| Formula | System | Method | Remark | Energy relative to Ab Bc stacking [meV per unit cell] | vdW gap d_vdW (atomic plane to atomic plane) [Å] | Electrostatic potential difference (vacuum above minus vacuum below) [mV] |
|---|---|---|---|---|---|---|
| a parallel bilayer of BN with its upper layer shifted 5/12 of the cell's long diagonal from Ab Ab stacking | at +1% biaxial strain, sites lettered from the bottom, anions in capitals, Ab Bc is at 1/3 | r2SCAN+rVV10 | not checked against measurements | 2.60 | 3.316 | 82.7 |